Calculated properties

We ran r2SCAN+D3(BJ)-ATM on a sheet of HfPtSe2Te2 (remark: doubtful) and found that its D(E) averaged from about 0.4 eV below to about 0.4 eV above E_F is 0.205 states/eV per atom.